Calculated properties

crystal  symmetry  functional  piezoelectric sensing figure of merit of a clamped film [GV/m]
CrMg₃Li₆Ge₂O₁₂  P1, triclinic  derived from Berry phases under strain for piezoelectricity (r2SCAN+U, with HSE06's ε∞)  13.8
CrMgNa₂O₄  Pc, monoclinic  derived from Berry phases under strain for piezoelectricity (r2SCAN+U, with HSE06's ε∞)  16.8